Calculated properties

- cubic TiRu (Pm-3m, No. 221), vacancy-assisted rhodium migration, on the Ru sublattice, in a pair with one Ru vacancy: RPBE on r²SCAN geometries (remark: not checked against measurements; an upper bound; activation energies built on it missed their lab check) migration barrier in all three dimensions 3.92 eV, E_saddle,max (solute hops) − E_min (solute–vacancy pair) 3.73 eV
- (10-10) face of α-quartz SiO2 carrying 7.6 vicinal silanol groups per nm², etch step (*O)3SiF + HF(g) + NH3(g) → (*O)2SiF2 + *OH + NH3(g) (HF breaking the Si-O back bond, with NH3 as the proton's relay), supercell cross-section 1.31 nm²: HSE06-D3(BJ)//r²SCAN+rVV10 (remark: r2SCAN+rVV10 missed its lab check on barriers; a higher saddle may lie on the way; a proton is already shared or passed in the adsorbed state; the reference surface relaxed to a lower form) intrinsic activation barrier (referenced to the adsorbed reactants) 1.95 eV
- Mn substituting for Mo at the coincidence interface of tetragonal MoSi2(110) with N-terminated TiN(111), most stable site, one solute atom per 0.71 nm², matched at 4:9 surface cells, rotated by 0.1°, TiN strained by 0.9% and 0.6%: r²SCAN (remark: an idealized interface, with no sites tried inside the TiN) V_Voronoi of the Mn solute 13.4 Å³
- an extra Pt atom in amorphous TiB2, relaxed from the largest voids, mean over sites: r²SCAN (remark: a learned potential made the glass) QTAIM charge of Pt at the equilibrium position -0.90 e, Pt Bader volume at the local minimum 18.4 Å³, on-site magnetic moment of platinum in its relaxed configuration 0 μ_B, relaxed NN distance around Pt 2.11 angstrom
- NH2/NH-terminated β-Si3N4(0001) (6.0 NH2 nm⁻², 6.0 NH nm⁻²), band of the bend of NH bonded to two Si (mixed with the antisymmetric Si-N stretch of NH bonded to two Si; the 2nd highest in wavenumber of 3 such; one mode per cell) at the reacting site after the step N-H* + B2H6 → N-B2H5* + H2, supercell cross-section 1.5 nm²: r²SCAN+rVV10 (remark: not checked against measurements; the product may have lower forms) IR intensity per cell with the field normal to the surface 11 km/mol
- clean GaAs(110) slab, O atom (bonded to C and Si, and to Ga of the surface; one of 2 alike) of intact adsorbed Si(OEt)4, surface concentration Γ = 0.74 nm⁻²: PBEsol ΔSCF on r²SCAN+rVV10 geometries (remark: not checked against measurements) O 1s binding energy shift vs. O bound to C and Si in gaseous Si(OEt)4 0.40 eV
- magnesium oxide, silver incorporated on the magnesium sublattice, charge 0, spin 1/2, about D4h symmetry, nucleus: O with 5 Mg at 2.09 to 2.13 Å and 1 Ag at 2.14 Å, 2.14 Å from the atom with the most spin, mean of 2 alike: HSE06 site-projected net spin of p character (PAW sphere) 0.133 electrons
- amorphous oxide of In and Ga in the atomic ratio 1:2, Ga atom (neighbours O at 1.86, 1.88, 1.89 and 1.89 Å; H at 2.06 Å; nearest metal Ga at 3.13 Å; 2.06 Å from the defect) at an O vacancy with one H 3.7 Å away (charge 0; as H on metal; the missing O was bonded to 3 Ga; the metals nearest to the vacant site are Ga at 1.8 Å, Ga at 1.9 Å, In at 2.7 Å, Ga at 2.9 Å and Ga at 3.8 Å): r²SCAN (remark: a learned potential made the glass; this form is never the stable one in HSE06) atomic s spin population ρ_s in the PAW sphere 0.009 electrons, spin-up minus spin-down p occupancy of the atom's PAW sphere 0.009 electrons, d contribution to the atomic spin moment inside the PAW sphere 0.001 electrons
- C-doped AlSb (F-43m, 2.7×10²⁰ cm⁻³, 1.56% of Al sites substituted), ordered neutral dopants, r2SCAN+rVV10 lattice parameters of the pristine host, spin-orbit coupling neglected: LAK on r²SCAN geometries (remark: not checked against measurements) height of the L valley above the bottom of the conduction band in the pure host 0.216 eV, L-valley energy shift with respect to the CB edge due to doping 0.004 eV, Γ-valley energy relative to the conduction band minimum in the undoped host 0.706 eV, Γ-valley energy relative to the conduction band edge (doped minus undoped) 0.002 eV
- amorphous oxide with a metal composition of In:Ga:Zn = 1:3:6, O atom (bonded to 2 Ga and 1 Zn; 3.42 Å from the defect) at an O vacancy with one H 3.7 Å away (charge -1; as H on metal; the missing O was bonded to 1 Ga and 3 Zn; the metals nearest to the vacant site are Ga at 1.3 Å, Ga at 1.7 Å, Zn at 2.3 Å, Zn at 3.3 Å and Zn at 3.4 Å): LAK on r²SCAN geometries (remark: such values missed their lab check; a learned potential made the glass; metals trap two of the electrons, and in HSE06 such forms are almost never as stable as charge +1) nuclear quadrupole coupling constant C_Q of ¹⁷O 5.49 MHz
- amorphous Al2O3/amorphous InGaZn4O7 heterostructure, O atom (bonded to 1 H at 0.97 Å, 2 Al at 1.90 to 1.92 Å and 1 Zn at 2.22 Å; bonded to the added H; 0.4 Å into the amorphous Al2O3 from the interface) at N on O's site with added H (charge +5; spin moment 1 μB; 1.1 Å into the amorphous InGaZn4O7 from the interface) in a stack: HSE06 ΔSCF (remark: atoms' shifts narrowly missed their lab check; one small model of the interface; the mean of any spin-split line; includes a wider rearrangement of the stack; atoms move off their sites) O 1s core-level shift with respect to the mean binding energy in the interior of a-Al2O3 without the defect 2.70 eV
- Si(111), with one H on each top Si atom, then modified (added HF: 3.5 per nm²), recoil ejection of H from the surface, kick along the outward normal to the H atom, which has 1 H-Si bond to the surface and is outermost, 1.15 nm² cell at 0 K: r²SCAN molecular dynamics (remark: this method missed its lab check on differences between elements' cohesive energies; from the kinematics of one elastic head-on hit from behind, so not a sputtering threshold) minimum He ion energy needed to transfer the threshold recoil energy 6.83 eV, minimum Ne ion energy needed to transfer the threshold recoil energy 24.2 eV, minimum Ar ion energy needed to transfer the threshold recoil energy 45.8 eV, minimum Kr ion energy needed to transfer the threshold recoil energy 93.5 eV, minimum Xe ion energy needed to transfer the threshold recoil energy 145 eV, critical electron-beam energy for recoil ejection 2.02 keV
- fluorine-terminated m-HfO2(-111) with a F surface density of 18.3 nm⁻², ligand transfer F* + SiH4 → H* + SiH3F, which hands H to a top Hf atom (originally bonded to 5 F and 3 O), 1.31 nm^2 surface supercell: r²SCAN+rVV10 (remark: the starting site has a lower form; the surface is metastable, as it has a lower form) ΔE_ZPE for the barrier measured from the adsorbed state 0.05 eV, change in zero-point energy from the separated reactants to the transition state 0.10 eV, ΔZPE_ads (before reaction) 0.06 eV
- α-alumina (R-3c, No. 167), germanium incorporated on the aluminum sublattice paired with the oxygen self-interstitial, charge 0, spin 1/2, about C1 symmetry, nucleus: O with 4 Al at 1.82 to 1.99 Å, 2.16 Å from the atom with the most spin: HSE06 (remark: this charge is never the stable one) site-projected net spin of p character (PAW sphere) 0.036 electrons
- amorphous oxide with a metal composition of In:Ga:Zn = 2:1:3, O atom (bonded to 3 In and 1 Ga; 2.84 Å from the defect) at an O vacancy holding two H (charge 0; as two H on metals; the missing O was bonded to 1 Ga and 3 Zn; nearest metals Zn at 1.9 Å, Zn at 2.0 Å, Zn at 2.5 Å, Ga at 3.2 Å and Zn at 3.3 Å): LAK on r²SCAN geometries (remark: such values missed their lab check; a learned potential made the glass; the sign means little, as η is near 1) nuclear quadrupole coupling constant C_Q of ¹⁷O -3.09 MHz
- Zr interstitial in a-Ru37Ta37N26, largest-void insertion with ionic relaxation, mean of the per-site values: r²SCAN (remark: not checked against measurements; a learned potential made the glass) solution energy relative to bulk Zr -0.67 eV
- amorphous oxide of Ga and Zn in the atomic ratio 1:5, Zn atom (bonded to 4 O; 3.52 Å from the defect) at an O vacancy with one H 2.3 Å away (charge -1; as H on metal; the missing O was bonded to 2 Ga and 1 Zn; the metals nearest to the vacant site are Ga at 1.6 Å, Ga at 1.8 Å, Zn at 2.5 Å, Zn at 2.9 Å and Zn at 3.3 Å): LAK on r²SCAN geometries (remark: such values missed their lab check; a learned potential made the glass; metals trap two of the electrons, and in HSE06 such forms are almost never as stable as charge +1) ⁶⁷Zn NMR quadrupolar coupling parameter C_Q 11.6 MHz
- cristobalite-like GeSe2 (I-42d), interstitial Au: DD-RSH-CAM (remark: a lower state may be missing; this method missed its lab check on levels) emission linewidth at 300 K for hole capture by the 0 charge state 0.50 eV
- gaseous CHCl, name: chloromethylene: G0W0@ωB97X-D3(BJ)//ωB97X-D3(BJ) (remark: not checked against measurements; a ground state's spin is unsure) BE of occupied level 5 (levels counted from the highest, degeneracies grouped) 21.0 eV, BE of occupied level 6 (levels counted from the highest, degeneracies grouped) 27.8 eV
- amorphous oxide with a metal composition of In:Ga:Zn = 5:1:3, O atom (bonded to 2 Ga and 2 Zn; 3.05 Å from the defect) at an O vacancy (charge 0; the missing O was bonded to 3 In and 1 Zn; nearest metals Zn at 1.7 Å, In at 2.0 Å, In at 2.2 Å, In at 2.8 Å and Zn at 3.0 Å): r²SCAN (remark: not checked against measurements; a learned potential made the glass; it may ionize in a larger cell; with the core hole its sign may differ) initial-state O 1s binding energy relative to the average for oxygen in the defect-free film 0.29 eV, O 1s binding energy shift without final-state effects, relative to the same atom in the absence of the defect -0.11 eV
- 3C-SiC (F-43m), Er on Si's site, neutral, 1 unpaired electron, 1e20 defects/cm³: r²SCAN + T-matrix and Boltzmann transport (remark: this method missed its lab check; leaves out scattering by the defect's spin or reorientation) avg. phonon-defect relaxation rate 1/τ_def (f = 2 THz) 11 ns⁻¹, avg. phonon-defect relaxation rate 1/τ_def (f = 3 THz) 440 ns⁻¹, avg. phonon-defect relaxation rate 1/τ_def (f = 4 THz) 230 ns⁻¹, avg. phonon-defect relaxation rate 1/τ_def (f = 6 THz) 65 ns⁻¹, avg. phonon-defect relaxation rate 1/τ_def (f = 8 THz) 97 ns⁻¹, avg. phonon-defect relaxation rate 1/τ_def (f = 12 THz) 83 ns⁻¹
- 2H-molybdenum disulfide, carbon incorporated on the sulfur sublattice paired with chlorine incorporated on the sulfur sublattice, 2H polytype, at the measured lattice, charge +1, C3v symmetry, atom: the defect's C, with 3 Mo as neighbours: r²SCAN on-site IFC along the stiffest principal axis (rest of the lattice fixed) 16.4 eV/Å², on-site force constant along the intermediate principal axis (all other atoms fixed) 16.1 eV/Å², minimum principal value of the onsite force-constant tensor Φ_ii (all other atoms clamped) 15.4 eV/Å²
- amorphous oxide of In and Zn in the atomic ratio 2:1, Zn atom (bonded to 5 O at 1.86 to 2.39 Å), melt-quench model no. 7, without defects: r²SCAN (remark: such values missed their lab check; a learned potential made the glass) ⁶⁷Zn NMR quadrupolar coupling parameter C_Q -30.9 MHz, electric field gradient asymmetry parameter 0.56
- gaseous Y(NMe2)3⁻, doublet, anion of: tris(dimethylamido)yttrium: ωB97X-D3(BJ) zero-point vibrational energy 6.557 eV
- amorphous oxide with a metal composition of In:Ga:Zn = 1:4:1, O atom (bonded to 1 In and 2 Ga; 3.18 Å from the defect) at interstitial H (charge -1; as a hydroxyl; nearest metals Ga at 2.3 Å, Zn at 2.6 Å, Ga at 2.6 Å, In at 2.8 Å and Zn at 2.9 Å): r²SCAN (remark: not checked against measurements; a learned potential made the glass; metals trap two of the electrons, and in HSE06 such forms are almost never as stable as charge +1; includes a lasting rearrangement of the glass; without the cell's charged background, about 0.2 eV higher per unit of positive charge; with the core hole its sign may differ) initial-state O 1s binding energy relative to the average for oxygen in the defect-free film 0.07 eV, O 1s binding energy shift without final-state effects, relative to the same atom in the absence of the defect 0.04 eV
- bare monoclinic ZrO2(001), etch step CHF3(g) → CF2 (near the surface, with no covalent bond to it) + F (on 2 Zr) + H (on 1 O) (CHF3 breaking its C-F bond), 1.07 nm² cell: r²SCAN+rVV10 (remark: other bonds change too; the surface is metastable, as it has a lower form) QTAIM charge of the reacting Zr atom in the transition state 2.67 e, QTAIM charge of the reacting O atom in the transition state -1.27 e, QTAIM charge of the reacting C atom in the transition state 1.48 e, QTAIM charge of the reacting F atom in the transition state -0.71 e
- gas-phase ion-pair formation e⁻ + YCp2(SH) → YCp2⁺ + SH⁻ + e⁻: B2GP-PLYP-D3(BJ)//ωB97X-D3(BJ) (remark: not checked against measurements) thermochemical threshold E_th(0 K) 6.88 eV
- cyclo[C(CH2)CHCHCHCH] surface species on iridium (100): rev-vdW-DF2 change in zero-point energy upon adsorption 0.03 eV, adsorbate net charge from Bader charge analysis -0.12 e, adsorption-induced work function change at a coverage of one adsorbate per 1.19 nm² -1.03 eV, highest harmonic vibrational frequency of the adsorbate 3110 cm⁻¹
- fluorinated ZnO(10-10) (wurtzite) with F at 11.9 per nm², Ti atom (in Cl3Ti; bonded to 3 Cl, and to O and F of the surface) of reacted TiCl4 (split into Cl3Ti (on F, O and Zn) and Cl (on Zn)), surface concentration Γ = 0.75 nm⁻²: PBEsol ΔSCF on r²SCAN+rVV10 geometries (remark: not checked against measurements; the surface is metastable, as it has a lower form; other products may be lower; less sure, as electrons probably drifted into a level that the hole pulls down; less sure for a transition metal in a compound) shift in Ti 2p3/2 core ionisation energy relative to titanium attached to 4 Cl in TiCl4 gas -0.24 eV
- (Y, Ta) co-doped monoclinic Hf0.5Zr0.5O2 (P21/c) with 6.25% Y and 6.25% Ta on the cation sites, in-plane lattice fixed to the polar phase's (001) plane at 0% biaxial strain, most stable orientation of this phase, one Hf14Zr14Y2Ta2O64 special quasirandom structure: LDA (remark: not checked against measurements) energy relative to the polar orthorhombic Pca2_1 film -33.3 meV per formula unit
- GaN (wurtzite), Li content 12.5% and P content 12.5% of cation sites, 0 GPa, one Ga36Li6P6N48 quasirandom supercell, spatially uniform +P to −P switching through P6_3/mmc: HSE06 on r²SCAN+rVV10 geometries calculated band gap (at the transition state) 1.67 eV
- reaction NiCp(NO)(g) + 22/5 O2(g) → Ni(s) + 4 CO2(g) + CO(g) + 17/10 H2(g) + 1/2 N2(g) + 4/5 H2O(g): CCSD(T) with measured sublimation enthalpies heat of reaction at 298 K (ΔH) -20.86 eV